Computed values

With r²SCAN+rVV10, we obtain for La3BiSe3 (P4/nmm) an E_form of -2.00 eV/atom.

With r²SCAN+rVV10, we obtain for Li2NiF6 (P42/mnm) an E_form of -2.46 eV/atom.

With DFT (r2SCAN), we obtain for Yb7Pb3H2 (I4/mmm) an E_form of -0.62 eV/atom.

Calculations on H3PO (R3m) with r²SCAN+D4 yield an E_form of -0.57 eV/atom.

Calculations on 2H-AuAlO2 (P63/mmc) with DFT (PBE) yield an E_form of -1.86 eV/atom.

With r²SCAN+rVV10, we obtain for Hf3As2Te2 (R-3m) an E_form of -1.06 eV/atom.

Calculations on Eu2Cu2SiAs (Pc) with DFT (r2SCAN) yield an E_form of -0.71 eV/atom.

With DFT (PBE), we obtain for Mn2FePt (P4/mmm) an E_form of -0.19 eV/atom.

Calculations on (C4H4N2)(C2N2S)2 (P-1) with r²SCAN+D4 yield an E_form of 0.34 eV/atom.

With r²SCAN+U, we obtain for TlFeMo2O8 (P-3m1) an E_form of -1.79 eV/atom.

As measured, PrMg3 (Fm-3m) has a formation enthalpy of -46.7 kJ/mol. Calculations on PrMg3 (Fm-3m) with DFT (r2SCAN) yield an E_form of -0.15 eV/atom.

With DFT (r2SCAN), we obtain for Lu2PaS4 (P2/m) (spin polarization neglected) an E_form of -2.08 eV/atom.